First-principles data

Q: What does r²SCAN+rVV10 give for Pmn21 Cu2CdGeS4(010) on Fm-3m CaS(100)?
A: The work of separation is 0.44 J/m², the shortest distance across is 2.20 Å and the interface dipole is 1.12 eV.